Computed values

Formula, Space group, System, Method, Result, observed
CsH₂N, "P2₁/m, #11", "(010) surface, 10.4 Å thick film", HSE06, "theoretical direct gap Eg,dir 2.780 eV", -
V2Al3, P4/m, -, SevenNet-l3i5 (machine-learned potential), G_Hill 31.09 GPa; VRH Young's modulus 86.40 GPa; C11 166.6 GPa; C12 116.0 GPa; C13 115.2 GPa; C33 150.7 GPa, -
CdCl2-type Br₂Cd, -, -, r2SCAN+D3(BJ), unit cell dimension a 3.992 Å; c-axis lattice parameter 18.87 Å; theoretical density 5.208 g/cm³; avg. NN distance rNN 2.787 Å; average layer spacing d_avg 6.289 Å, "a = 3.95 Å, density 5.192 g/cm³ (298 K)"
InSnBi, F-43m, "(110) surface, 12.9 Å film", SG4, workfunction 4.04 eV, -
Co₂Fe₁₃Pt, "P4/mmm, #123", -, PET-OMat-S (machine-learned potential), C44 109.1 GPa; νH 0.283, -
LaFeCN, P4/nmm, "(100) surface, 9.0 Å film", HSE06, DOS within ~0.2 eV of EF 0.245 states/eV per atom, -
Pt₅Ru₃, "P4/mmm, #123", -, HSE06, DOS within ~0.4 eV of EF 0.928 states/eV per atom, -
AlAsC₂Mn₄, "P6̄m2, #187", "(112̄0) surface, 5.8 Å thick film", HSE06, magnetic moment per atom 1.45 μ_B/atom, -
GeSc₂Te₄, "P1̄, #2", "(001) surface, 12.8 Å thick film", PBEsol, γ_surf 0.91 J/m², -
beta-B₂Mo, "R3̄m, #166", "Zr_Mo defect, 1 in every 8 substituted", OFR2, DOS within ~0.4 eV of EF 0.274 states/eV per atom, -
N₂Zr₅, "P1̄, #2", "neutral V_Zr defect (site 1 of 3), 28-atom host supercell, N-rich regime", r2SCAN, E_form 2.17 eV, -
Al₂Cu₃Ni, "P3m1, #156", "Si_Al defect (site 3 of 4), Si doping level: 25%", PBEsol+SOC, maximum local spin moment 0.279 Bohr magnetons; maximum on-site orbital magnetic moment (absolute value) 0.037 Bohr magnetons, -
O₁₂Ti₆W, "R3̄, #148", "(112̄0) surface, 9.0 Å thick film", HSE06, maximum local spin moment 0.730 Bohr magnetons, -
In₂PSr₈, "P1̄, #2", "neutral Inᵢ defect, periodic cell with 33 atoms", TASK, DOS within ~0.4 eV of EF 0.631 states/eV per atom, -
Ag₄Au₃Mg₂, "C2/m, #12", -, PET-OMat-S (machine-learned potential), ΔHf -0.29 eV atom⁻¹, -
Hf₆In₂Pt, "P6̄2m, #189", -, vdW-DF3-opt1, DOS within ~0.4 eV of EF 0.974 states/eV per atom, -